Computed values

* ScCs2I5 [P4/mmm, tetragonal], -0.75% uniaxial strain along [001]: MS-PBEl elastic strain energy 0.285 meV atom⁻¹, uniaxial stress σ (positive in tension) -0.190 GPa
* WTi2P2 [P4/mbm, tetragonal]: r²SCAN mean atomic volume 14.1 Å³ per atom
* dibismuth tritelluride [P-3m1, trigonal]: PBE0 calculated minimum direct band gap 1.682 eV; vs lab value: Bi2Te3 (R-3m): smallest direct gap 0.18 eV
* CoCr3 [Pm-3n, cubic], -1.6% uniaxial strain along [001]: PET-OMat-S (machine-learned potential) mean atomic volume 11.1 Å³ per atom
* NbP6O12 [R-3, rhombohedral], +2.4% biaxial strain in the (0001) plane: r²SCAN+D3(BJ) lattice strain Δd/d0 of the (0001) planes -0.075 %
* rock-salt mercury(II) telluride [Fm-3m, cubic], at 2 GPa: HSE06 calculated E_gap 0.00 eV; vs lab value: HgTe (F-43m) at ambient pressure: band gap 0.0 eV (300 K)
* Co3Ru7Mo2 [Pm, monoclinic]: r²SCAN density of states N(E) averaged over approximately EF ± 0.4 eV 0.891 states/eV per atom, near-EF spin polarization -9.34 %, largest single-site spin moment (m_max) 1.559 μ_B
* B2 titanium nickelide [Pm-3m, cubic]: HSE06 (remark: doubtful: it includes the strain energy of another functional's geometry) ΔE relative to P4/nmm -9.81 meV atom⁻¹
* Th2NAsO [Cm, monoclinic]: MACE-MPA-0+D3(BJ) (machine-learned potential) S-wave velocity of the polycrystalline material 2.603 km s⁻¹, elastic-constant Debye temperature TD 320.8 K
* Cu7Rh [P-6m2, hexagonal]: GFN1-xTB (tight binding) bulk modulus B0 82 GPa
* SnS, sheet, on the lattice of SnSe: GGA-PBEsol electron affinity 3.52 eV
* B5Al3PSb7 [Pmm2, orthorhombic], -2.4% uniaxial strain along [100], other dimensions held: GGA-PBEsol density of states N(E) averaged over approximately EF ± 0.4 eV 0.124 states/eV per atom, elastic strain energy 4.808 meV atom⁻¹, uniaxial stress σ (positive in tension) -3.255 GPa
* WMoTl2PbO8 [R3m, rhombohedral]: PET-OMAD-S (machine-learned potential) (remark: without LO-TO splitting) highest phonon wavenumber at q = 0 (without LO–TO splitting) 927 cm-1
* Sn6Cu5Au [C2/m, monoclinic], +4.5% shear strain between [001] and [010]: r²SCAN density of states N(E) averaged over approximately EF ± 0.4 eV 0.331 states/eV per atom
* FeCdC2O6 [R-3, rhombohedral]: GGA-PBEsol mean atomic volume 10.4 Å³ per atom
* ZrPt3Ge2Si2 [Pm]: MACE-MPA-0 (machine-learned potential) ΔEf -0.48 eV/atom